First-principles data

Within HSE06, interstitial Hf in diamond cubic Si (Fd-3m) (charge +2, spin 1, about C3v symmetry, nucleus: Si with 4 Si at 2.34 to 2.45 Å and 1 Hf at 2.85 Å, 2.85 Å from the atom with the most spin, mean of 3 alike) (remark: the ground state is unsure; the isotropic part lacks core polarization) is found to have a Si-29 contact hyperfine constant of -5.03 MHz and a silicon-29 dipolar hyperfine coupling constant (A∥ − A_iso)/2 of -6.60 MHz.